First-principles data

PBE run on β-Ga2Se3 (Cc), -1.5% biaxial (100) strain at constant perpendicular cell length finished: calculated minimum direct band gap = 1.014 eV [measured: unstrained Ga2Se3 (β, Cc): band gap = 1.98 eV (300 K, electrical)]
PBE run on Ba4CaZr5O15 (Cmmm), +1% uniaxial strain along [001] finished: calculated minimum direct band gap = 3.289 eV